{"formula": "monoclinic lead titanium oxide (Pb2Ti3O8)", "sg": "C2/m, no. 12", "case": "wavelength: 365, thickness: 1000, diameter: 30, bias: 2, gap: HSE06, bands: semilocal", "xc": "a photodiode's simulation (drift-diffusion, with HSE06's gap and AMSET on r²SCAN's bands)", "photodiode f_3dB [GHz]": 3.48, "QE (λ = 365 nm) [%]": 28, "bandwidth × quantum efficiency [GHz]": 0.96, "J_sat [A/cm²]": 2677.1}
{"formula": "triclinic lead magnesium zinc oxide (PbMg7Zn24O32)", "sg": "P1, no. 1", "case": "wavelength: 470, thickness: 1000, diameter: 30, bias: 2, gap: own, bands: semilocal", "xc": "a photodiode's simulation (drift-diffusion, with r²SCANh's gap and AMSET on r²SCAN's bands)", "photodiode f_3dB [GHz]": 5.27, "QE (λ = 470 nm) [%]": 98, "bandwidth × quantum efficiency [GHz]": 5.16, "J_sat [A/cm²]": 244.4}